Calculated properties

Formula, Symmetry, Functional, Result
rhombohedral Na₄U₃NpN₈, No. 166, r²SCAN shifted to the HSE06 gap, long-wavelength refractive index 2.51; ion-clamped dielectric constant 6.29; optical constant n at 589 nm 2.89; zero-frequency electronic birefringence Δn(0) 0.525; birefringence (λ = 589 nm) 0.829; optical absorption edge at 1 μm⁻¹ (direct transitions only) 2.12 eV
BaZnTeO5, C2/c, r²SCAN shifted to the HSE06 gap, long-wavelength refractive index 1.88; ion-clamped dielectric constant 3.55; optical constant n at 589 nm 1.93; zero-frequency electronic birefringence Δn(0) 0.056; birefringence (λ = 589 nm) 0.060; νd 29
orthorhombic Sr₂LaCu₂GaO₇, No. 46, r²SCAN shifted to the HSE06 gap, long-wavelength refractive index 2.14; ion-clamped dielectric constant 4.56; optical constant n at 589 nm 2.28; zero-frequency electronic birefringence Δn(0) 0.307; birefringence (λ = 589 nm) 0.445; νd 8.6
rhombohedral Tl₃Er₃PaS₈, No. 166, r²SCAN+rVV10 shifted to the HSE06 gap, long-wavelength refractive index 2.38; ion-clamped dielectric constant 5.68; optical constant n at 589 nm 2.56; zero-frequency electronic birefringence Δn(0) 0.016; birefringence (λ = 589 nm) 0.042; optical absorption edge at 1 μm⁻¹ (direct transitions only) 2.00 eV
monoclinic Li₅PaS₅, No. 12, r²SCAN shifted to the HSE06 gap, long-wavelength refractive index 2.22; ion-clamped dielectric constant 4.92; optical constant n at 589 nm 2.37; zero-frequency electronic birefringence Δn(0) 0.027; birefringence (λ = 589 nm) 0.050; νd 9.2
monoclinic CsK₂Np₃S₈, No. 7, r²SCAN+rVV10 shifted to the HSE06 gap, long-wavelength refractive index 2.35; ion-clamped dielectric constant 5.52; optical constant n at 589 nm 2.42; zero-frequency electronic birefringence Δn(0) 0.386; birefringence (λ = 589 nm) 0.401; optical absorption edge at 1 μm⁻¹ (direct transitions only) 1.56 eV
tetragonal FrRa₂Nb₃O₁₀, No. 123, r²SCAN shifted to the HSE06 gap, long-wavelength refractive index 2.09; ion-clamped dielectric constant 4.38; optical constant n at 589 nm 2.15; zero-frequency electronic birefringence Δn(0) 0.011; birefringence (λ = 589 nm) 0.003; νd 24
monoclinic CsRbTl₂Cl₄, No. 10, r²SCAN+rVV10 shifted to the HSE06 gap, long-wavelength refractive index 1.79; ion-clamped dielectric constant 3.21; optical constant n at 589 nm 1.83; zero-frequency electronic birefringence Δn(0) 0.010; birefringence (λ = 589 nm) 0.011; νd 27
rhombohedral MgCo₂F₆, No. 146, r²SCAN+U shifted to the HSE06 gap, long-wavelength refractive index 1.47; ion-clamped dielectric constant 2.15; optical constant n at 589 nm 1.47; zero-frequency electronic birefringence Δn(0) 0.003; birefringence (λ = 589 nm) 0.003; νd 76
Cs2MgZnP2, Ibam, r²SCAN+rVV10 shifted to the HSE06 gap, long-wavelength refractive index 2.63; ion-clamped dielectric constant 6.92; optical constant n at 589 nm 2.95; zero-frequency electronic birefringence Δn(0) 0.123; birefringence (λ = 589 nm) 0.212; optical absorption edge at 1 μm⁻¹ (direct transitions only) 2.24 eV
orthorhombic LaRuH₅, No. 71, r²SCAN shifted to the HSE06 gap, long-wavelength refractive index 2.65; ion-clamped dielectric constant 7.01; optical constant n at 589 nm 2.93; zero-frequency electronic birefringence Δn(0) 0.235; birefringence (λ = 589 nm) 0.342; optical absorption edge at 1 μm⁻¹ (direct transitions only) 2.17 eV
Na3Nd2YTe6, C2/m, r²SCAN+rVV10 shifted to the HSE06 gap, long-wavelength refractive index 2.63; ion-clamped dielectric constant 6.92; optical constant n at 589 nm 3.00; zero-frequency electronic birefringence Δn(0) 0.168; birefringence (λ = 589 nm) 0.313; optical absorption edge at 1 μm⁻¹ (direct transitions only) 2.73 eV
Ba2IrO5, Pnma, r²SCAN shifted to the HSE06 gap, long-wavelength refractive index 2.45; ion-clamped dielectric constant 6.03; optical constant n at 589 nm 2.97; zero-frequency electronic birefringence Δn(0) 0.051; birefringence (λ = 589 nm) 0.189; optical absorption edge at 1 μm⁻¹ (direct transitions only) 2.20 eV
monoclinic CsNaAgH₃, No. 11, r²SCAN shifted to the HSE06 gap, long-wavelength refractive index 1.88; ion-clamped dielectric constant 3.55; optical constant n at 589 nm 2.00; zero-frequency electronic birefringence Δn(0) 0.136; birefringence (λ = 589 nm) 0.221; νd 9.2
BiZnF5, C2/c, r²SCAN shifted to the HSE06 gap, long-wavelength refractive index 1.62; ion-clamped dielectric constant 2.62; optical constant n at 589 nm 1.64; zero-frequency electronic birefringence Δn(0) 0.026; birefringence (λ = 589 nm) 0.029; νd 43
cubic Fr₂NaYF₆, No. 225, r²SCAN shifted to the HSE06 gap + SOC, long-wavelength refractive index 1.55; ion-clamped dielectric constant 2.39; optical constant n at 589 nm 1.56; νd 79; optical absorption edge at 1 μm⁻¹ (direct transitions only) 8.23 eV; theoretical absorption onset energy minus bandgap 0.00 eV
monoclinic RbAgZrTe₃, No. 11, r²SCAN+rVV10 shifted to the HSE06 gap, long-wavelength refractive index 3.06; ion-clamped dielectric constant 9.36; optical constant n at 589 nm 3.58; zero-frequency electronic birefringence Δn(0) 0.574; birefringence (λ = 589 nm) 1.135; optical absorption edge at 1 μm⁻¹ (direct transitions only) 0.92 eV
monoclinic TlBiO₂, No. 15, r²SCAN+rVV10 shifted to the HSE06 gap, long-wavelength refractive index 2.39; ion-clamped dielectric constant 5.73; optical constant n at 589 nm 2.56; zero-frequency electronic birefringence Δn(0) 0.173; birefringence (λ = 589 nm) 0.222; optical absorption edge at 1 μm⁻¹ (direct transitions only) 2.92 eV
tetragonal Rb₂YbCdAs₂, No. 115, r²SCAN+rVV10 shifted to the HSE06 gap, long-wavelength refractive index 2.80; ion-clamped dielectric constant 7.85; optical constant n at 589 nm 2.48; zero-frequency electronic birefringence Δn(0) 0.201; birefringence (λ = 589 nm) 0.065; optical absorption edge at 1 μm⁻¹ (direct transitions only) 1.03 eV
orthorhombic RbKAuSb, No. 40, r²SCAN+rVV10 shifted to the HSE06 gap, long-wavelength refractive index 2.71; ion-clamped dielectric constant 7.32; optical constant n at 589 nm 3.50; zero-frequency electronic birefringence Δn(0) 0.582; birefringence (λ = 589 nm) 1.168; optical absorption edge at 1 μm⁻¹ (direct transitions only) 1.94 eV
trigonal NaNi(SO₄)₂, No. 147, r²SCAN+U shifted to the HSE06 gap, long-wavelength refractive index 2.53; ion-clamped dielectric constant 6.41; zero-frequency electronic birefringence Δn(0) 1.274; birefringence (λ = 589 nm) 1.053; optical absorption edge at 1 μm⁻¹ (direct transitions only) 1.25 eV; theoretical absorption onset energy minus bandgap 0.10 eV
KTlSeO4, Cmcm, r²SCAN shifted to the HSE06 gap, long-wavelength refractive index 1.78; ion-clamped dielectric constant 3.17; optical constant n at 589 nm 1.82; zero-frequency electronic birefringence Δn(0) 0.040; birefringence (λ = 589 nm) 0.044; νd 31
triclinic C₁₁H₁₄OS, No. 2, r²SCAN+rVV10 shifted to the HSE06 gap, long-wavelength refractive index 1.76; ion-clamped dielectric constant 3.08; optical constant n at 589 nm 1.80; zero-frequency electronic birefringence Δn(0) 0.314; birefringence (λ = 589 nm) 0.361; νd 24
cubic LiSrIrH₆, No. 216, r²SCAN shifted to the HSE06 gap, long-wavelength refractive index 1.94; ion-clamped dielectric constant 3.76; optical constant n at 589 nm 1.98; νd 32; optical absorption edge at 1 μm⁻¹ (direct transitions only) 5.19 eV; theoretical absorption onset energy minus bandgap 0.42 eV